Task: estimate the HSE06 on r2SCAN geometries result for an In atom (bonded to 5 O and 1 H; to 6 O without the defect; 2.03 Å from the defect) at an O vacancy holding one H (charge +1; as H on metal; the missing O was bonded to 3 In and 1 Ga; nearest metals Ga at 1.9 Å, In at 2.3 Å, In at 2.4 Å, In at 2.5 Å and In at 3.0 Å) in low-density non-crystalline InGaZnO4 (mass density 5.53 g/cm³) (remark: such values missed their lab check, which had only other elements; a learned potential made the glass).
Answer: ¹¹⁵In nuclear quadrupole coupling constant (C_Q) 160 MHz